r²SCAN+rVV10 predicts that NaInPaCl6 (#163) has an EFG Vzz (Na) of 0.079 ×10²¹ V/m², a sodium electric field gradient (EFG) asymmetry parameter of 0.00, a modulus of the sodium nuclear quadrupole coupling e²Qq/h of 0.198 MHz, a frequency of the uppermost Na NQR line of 0.099 MHz, an EFG Vzz (In) of 0.38 ×10²¹ V/m² and an indium electric field gradient (EFG) asymmetry parameter of 0.00.
r²SCAN predicts that Zr2NiRuBi2 (I-42d) has a K/G of 2.09, a longitudinal speed of sound of 4.57 km/s, a shear sound velocity of 2.47 km/s, an average sound velocity of 2.75 km/s, a characteristic Debye temperature Θ of 296 K and a κph,min of 0.69 W m-1 K-1.
r²SCAN shifted to the HSE06 gap predicts that Ca4CrN4 (#62) has a calculated blueshift of the absorption onset from the bandgap of 0.19 eV, a photon energy at which the direct absorption coefficient reaches 10 μm⁻¹ of 3.22 eV, an optical absorption coefficient for vertical transitions at a wavelength of 589 nm of 0.00 per μm and a photovoltaic efficiency limit of a 0.5 μm film from direct optical transitions of 10.6 %.
r²SCAN+rVV10 predicts that K2NaTlBr6 (P21/c) has a mean Bader effective charge QB of K of 0.85 e, a mean Bader effective charge QB of Na of 0.87 e, a mean Bader effective charge QB of Tl of 1.18 e and a mean Bader effective charge QB of Br of -0.63 e.
r²SCAN gives HfNi3 (R-3m) an absorptive part of the interband relative permittivity at 0.5 eV of 9.1, an absorptive part of the interband relative permittivity at 0.75 eV of 25, an absorptive part of the interband relative permittivity at 1 eV of 28, an absorptive part of the interband relative permittivity at 1.25 eV of 41, an absorptive part of the interband relative permittivity at 1.5 eV of 37 and an absorptive part of the interband relative permittivity at 2 eV of 33.
r²SCAN+U gives Ac2NpO6 (#58) an opposite-spin valence band edge below the VBM of 0.03 eV and a spin splitting between the conduction band edges of 0.10 eV.
HSE gives Ni2MnS6 (#12) a calculated Eg^dir of 0.58 eV.
r²SCAN+rVV10 predicts that C18H15N3O (#4) has an EFG Vzz (O) of 17.1 ×10²¹ V/m², an oxygen electric field gradient (EFG) asymmetry parameter of 0.66, a modulus of the oxygen nuclear quadrupole coupling e²Qq/h of 10.6 MHz and a frequency of the uppermost O NQR line of 2.96 MHz.
r²SCAN predicts that Hf5Ni2Pt (#72) has an absorptive part of the interband relative permittivity at 0.5 eV of 87, an absorptive part of the interband relative permittivity at 0.75 eV of 61, an absorptive part of the interband relative permittivity at 1 eV of 45, an absorptive part of the interband relative permittivity at 1.25 eV of 36, an absorptive part of the interband relative permittivity at 1.5 eV of 28 and an absorptive part of the interband relative permittivity at 2 eV of 21.
r²SCAN gives RbPd(SO4)2 (#2) a mean Bader effective charge QB of Rb of 0.92 e, a mean Bader effective charge QB of Pd of 1.26 e, a mean Bader effective charge QB of S of 4.03 e and a mean Bader effective charge QB of O of -1.28 e.
r²SCAN gives Hf4CuAu (#123) a NN Hf–Cu separation of 2.84 Å and a NN Hf–Au separation of 2.96 Å.
r²SCAN gives BaSnNb2O8 (C2/m) a rate of change of the band gap with pressure of 9.9 meV/GPa, a calculated hydrostatic deformation potential of the gap (dE_g/dlnV) of -0.30 eV and a B of 30.2 GPa.
r²SCAN predicts that Ba2MgAgAu (#129) has an enthalpy of formation of -0.42 eV/atom.
r²SCAN gives Y2ScRu (#44) an ε1 at 633 nm of 1.2 and an ε2 at 633 nm of 16.
r²SCAN predicts that Pd7AuGe2 (#139) has a 450 nm reflectance of 50 %, a 550 nm reflectance of 52 %, a 633 nm reflectance of 58 % and a 650 nm reflectance of 60 %.
r²SCAN predicts that Ta3ReRu (P4/mmm) has a Ru-site μ_spin magnitude (incl. SOC) of 0.32 μ_B and a net spin magnetisation including spin-orbit coupling of 0.29 μB per formula unit.
r²SCAN+rVV10 gives Rb3GaSe3 (#12) a centre of gravity of the occupied Se 4p states with respect to the top of the valence band of -1.03 eV.
r²SCAN gives V2Mo5Cr (#55) a mean Bader effective charge QB of V of 0.71 e, a mean Bader effective charge QB of Mo of -0.28 e and a mean Bader effective charge QB of Cr of 0.01 e.
r²SCAN shifted to the HSE06 gap gives Zn2OF2 (#72) a refractive index na at 589 nm of 1.71, a refractive index at 589 nm for light polarized along b of 1.68 and a refractive index nc at 589 nm of 1.70.
r²SCAN with spin–orbit coupling predicts that CaTi2WO8 (#12) has a r²SCAN bandgap including SOC of 2.36 eV.
r²SCAN gives LaYbS3 (#62) a calculated Eg^dir of 0.15 eV and a calculated band-gap energy (incl. SOC) of 0.06 eV.
r²SCAN gives K3Ti2NbO8 (P-3m1) an in-plane electron effective mass m*ab of 1.2 m₀ and an effective electron mass in the c direction of 3.7 m₀.
r²SCAN gives BaSiO3 (#166) a mh* (ab plane) of 2.1 m₀ and a c-axis hole effective mass of 2.5 m₀.
r²SCAN+rVV10 predicts that Fr2Te (#225) has a B0 of 12 GPa.
r²SCAN gives WNi2 (#71) a DOS(EF) of 0.58 per eV per atom.
r²SCAN with spin–orbit coupling gives C2H6N2O (P21/c) a valence-band spin splitting of 0.00 meV, a valence-band spin-splitting coefficient α of 0.00 eV Å, a spin splitting ΔCB of 0.00 meV and a spin-splitting coefficient α for conduction electrons of 0.00 eV Å.
r²SCAN gives melilite-type Ba2MgGe2O7 a mh* (ab plane) of 16 m₀ and a c-axis hole effective mass of 6.8 m₀.
r²SCAN gives FeNi2Pd9 (P4/mmm) a local magnetic moment on Fe of 3.55 μ_B and a local magnetic moment on Ni of 1.03 μ_B.
r²SCAN predicts that Mg2AlCr3S8 (R-3m) has a mh* (ab plane) of 4.4 m₀ and a c-axis hole effective mass of 3.4 m₀.
r²SCAN gives VFe4Ni15 (#123) a net magnetic moment μ of 0.00 μ_B/atom.
r²SCAN+U gives CrVO3 (#148) an E_hull of 1 meV/atom and a D_calc of 5.05 g/cm^3.
r²SCAN gives Sc3Mo (#62) a volume per atom of 22.1 A^3/atom.